Computed values

crystal & system & functional & remark & result \\
\hline
dissociation of adsorbed PF$_{3}$ into adsorbed PF$_{2}$ and an adsorbed F atom on Si-terminated MnP-type RhSi(011) (axes b < a < c) & - & harmonic transition-state theory on r²SCAN+rVV10//rev-vdW-DF2 & the same calculation in rev-vdW-DF2 missed its lab check on barriers & log10 of the forward rate constant in s⁻¹ at 200 °C 6.6; log10 of the forward rate constant in s⁻¹ at 300 °C 7.6; log10 of the forward rate constant in s⁻¹ at 400 °C 8.3; log₁₀(k_−1/s⁻¹), reverse step, per site with θ = 1 for each reacting adsorbate, T = 300 °C 0.1; log10 of the probability of reaction per surface impingement from the gas at 300 °C 0.0 \\
gaseous Al(SH) & name: (sulfanyl)aluminium & ωB97M-V without VV10//ωB97X-D3(BJ) & - & μ$_{tot}$ 1.39 D \\
thermal ALD of Rh on Rh(111) from Rh(C2H4)2(acac), then NH3 & doses: 10 Pa for 2 s then 100 Pa for 10 s, with 5 s purges, acac: acetylacetonate & a mean-field microkinetic model on rev-vdW-DF2 (worse than guessing on published processes) & this model missed its lab check; the model has no sink for the precursor's carbon, so any that stays limits growth; saturation is unsure, as dense layers rebuild the surface; self-limited growth & net per-cycle Rh growth at 400 °C 3.3 atoms/nm² \\
amorphous indium gallium zinc oxide with an atomic ratio of In:Ga:Zn = 1:1:2 & Ga atom (bonded to 4 O at 1.75 to 1.94 Å), defect-free, melt-quenched sample 6 & LAK on r²SCAN geometries & such values missed their lab check; a learned potential made the glass & ⁷¹Ga NMR quadrupolar coupling parameter C_Q -33.4 MHz \\